With HSE06 hybrid DFT, we obtain for Ga2Al2TeS3Se2 in P1 (remark: without LO-TO splitting) a top optical phonon of 489 cm⁻¹.

With LDA+U, we obtain for cubic K$_2$O$_6$TeTi in Fm-3m, no. 225 (on the lattice of K2HfTeO6) a lowest optical phonon at the zone centre (negative if imaginary) of 149.6 cm⁻¹ and a birefringence (extraordinary less ordinary index) of 0.000.

With DFT (PBEsol), we obtain for tetragonal Al$_4$IrSi$_2$Y in P4/mmm, no. 123 a volume of 17.5 Å³ per atom.

With r2SCAN meta-GGA, we obtain for cubic Br$_3$SbSr$_3$ in Pm-3m, no. 221 a hole mass (harmonic mean over directions) of 0.368 m_e.

With HSEsol, we obtain for tetragonal MoNbPt$_6$Zn$_4$ in I4/mmm, no. 139 a volume of 14.3 Å³ per atom.

Calculations on MgMoBr6 in R-3 with r2SCAN meta-GGA yield a transverse speed of sound in a polycrystal of 2.012 km/s and an elastic Debye temperature of 220.1 K.

With r2SCAN meta-GGA, we obtain for Fr2AsIBr4 in #107 (on the lattice of Fr2PIBr4) a mean distance to the nearest neighbour of 2.945 Å and a mean distance from the As site to its 5 nearest neighbours of 2.653 Å.

Calculations on tetragonal Pt$_6$SbY in P4/mmm, no. 123 with r2SCAN meta-GGA yield an energy of formation of -0.60 eV per atom.